Formula, Symmetry, Theory, Remark, Formation energy per atom [eV/atom], experimental value
YScMg6, P4/mmm, r²SCAN, -, -0.05, -
SnRaCl6, R-3, PET-MAD-S 1.6+D3(BJ) (machine-learned potential), -, -1.89, -
CH7P7S4, Pc, rVV10, -, 0.03, -
Sc2STe2, Cm, r²SCAN, doubtful: it includes the strain energy of another functional's geometry, -1.46, -
AlRb3F6, I4/m, RPA@r2SCAN, -, -3.40, -
Na3TaS4 (sodium tetrathiotantalate), I-42m, HSE06, -, -1.22, -
Lu5Se4S, I4/mmm, HSE06, doubtful: it includes the strain energy of another functional's geometry, -1.78, -
Nb4PbSrO12, P2/m, r²SCAN, -, -2.90, -
ZnHgMg2Te4, Pm, SevenNet-l3i5 (machine-learned potential), -, -0.59, -
SrCaPd8Sn4, I422, SevenNet-0 (machine-learned potential), -, -0.69, -
CdPbSn2Te4, Cmmm, rSCAN, doubtful: it includes the strain energy of another functional's geometry, -0.34, -
Ba2Mg2PBiO, Cm, LDA, doubtful: it includes the strain energy of another functional's geometry, -1.51, -
VHf3N, Pm-3m, RPA@r2SCAN, -, -0.63, -
CaIn2Po4, I422, PET-MAD-S 1.6 (machine-learned potential), -, -0.60, -
TiInTe2, P4/mmm, HSE06, doubtful: it includes the strain energy of another functional's geometry, -0.53, -
GaTa2Si, P63/mmc, r²SCAN, -, -0.06, -
Ga6InSb7, R3m, HSE06, doubtful: it includes the strain energy of another functional's geometry, -0.24, -
Ag3Sb2, Ibam, LDA, doubtful: it includes the strain energy of another functional's geometry, 0.12, -
SnGeTe3, P-31m, HSE06, doubtful: it includes the strain energy of another functional's geometry, -0.15, -
AgCuAlInSe4, I-4, MACE-MPA-0 (machine-learned potential), -, -0.52, -
CuSc2O4, I4/mmm, HSE06, doubtful: it includes the strain energy of another functional's geometry, -2.63, -
USb2 (uranium diantimonide), P4/nmm, PBEsol, not the ground state, -0.20, formation enthalpy = -176 kJ/mol (298 K)
Bi2In4SeS, I-4m2, HSE06, -, -0.22, -
InCdN, P4/nmm, HSE06, doubtful: it includes the strain energy of another functional's geometry, 0.52, -